DFT results

Mo self-diffusion in bulk bcc Mo
functional: PBEsol
remark: the same calculation in r2SCAN missed its lab check
V_Mo formation energy: 2.98 eV
energy required to form a Mo self-interstitial: 7.82 eV